Calculated properties

Formula  Symmetry  System  Functional  Remark  Net magnetic moment [μB/atom]
MnCo2Ni5  Cmmm  -  vdW-DF-C09  -  1.1
KNdO2  R-3m  -  MS-PBEl  -  0.8
CsScMnI6  P312  -1.5% biaxial strain in the (0001) plane  DFT (PBEsol)  -  0.6
Co2PtCu  P4mm  -  WC  -  0.9
intermetallic TiCoCu  I4mm, tetragonal  +0.8% biaxial strain parallel to (001)  DFT (PBEsol)  -  0.1
MnCrAl6  P4/mmm  -  DFT (PBEsol)  -  0.4
PuGa2  P6/mmm  +0.75% biaxial strain in the (11-20) plane  DFT (LDA)  -  1.8
MnZnB  Cmmm  -  PBEsol+SOC  -  0.2
ordered VPdGe0.5Si0.5  Pmc2_1, orthorhombic  -  DFT (PBEsol)  -  0.3
iron cobalt germanide (FeCo5Ge3)  P6_3/mcm, hexagonal  -  WC  -  0.5
Na6CrFeSi2C2O14  Pm, monoclinic  under +2.25% shear between [010] and [100]  MGGAC  not the ground state  0.3
gadolinium hydride (GdH3)  P6_3/mmc, hexagonal  (0001)-plane biaxial strain: +2%, cell clamped out of plane  hybrid DFT (HSE06)  -  1.8